transition-state theory on r²SCAN+rVV10 (no better than guessing on published processes) gives the initial uptake of TiCl4 after the inhibitor acetic acid (100 Pa; a layer with a one-molecule gap in each cell wherever it stays) on bare TiN(100) versus amorphous SiO2 with 4.1 OH per nm² (P_prec = 10 Pa) (remark: this method missed its lab check on sticking probabilities; first steps on ideal surfaces, not a film's selectivity; one patch of a glass that a learned potential made; the slab has a lower form; this approach missed its lab check on selectivity; uptake on TiN(100) is rough) a log10 of the uptake rate on TiN(100) over that on SiO2 at 150 °C of 4.6.